crystal	case	method	remark	reaction energy ΔE for passivation with H2 molecules as the atom reservoir (ΔE < 0 if exothermic, E_F at midgap in 4H-SiC) [eV]
substitutional O on the C site with added H near the SiO2/4H-SiC{0001} interface	at a depth of 4.2 Å in 4H-SiC, measured from interface 1 between its Si face (0001) and SiO2	HISS	one site in one model; not checked against measurements	0.03